DFT results

According to DFT-HSE06, Ga3Al5P8 (space group Amm2) has a calculated largest eigenvalue gap in the neighborhood of the Fermi level of 2.254 eV and a calculated HOMO-LUMO gap of 2.254 eV.
According to r2SCAN+D3(BJ)-ATM, a tetragonal Ti$_{8}$Ta(110) slab (space group I4/mmm) (film thickness 18.4 Å) has a density of states within about 0.2 eV of the Fermi energy of 1.712 states/eV per atom.
At the DFT-r2SCAN level, the (101) surface of Nb5Cr4Fe (space group P4/mmm) (12.0 Å film) shows an E$_{vac}$ − E$_{F}$ of 3.87 eV.
According to optB88-vdW, cubic Ba$_{2}$TiSnO$_{6}$ (space group Fm-3m) has a Voigt–Reuss–Hill shear modulus of 99.21 GPa, a Young's modulus (Voigt–Reuss–Hill average) of 243.0 GPa, a ΔE$_{mix}$ vs. P4mm BaTiO$_{3}$ and P4mm BaSnO$_{3}$ of -4.671 meV atom⁻¹, a Voigt-Reuss-Hill Poisson ratio ν$_{VRH}$ of 0.225, a polycrystalline longitudinal elastic wave velocity v$_{l}$ of 6.611 km/s and a shear sound speed (polycrystalline) of 3.939 km/s.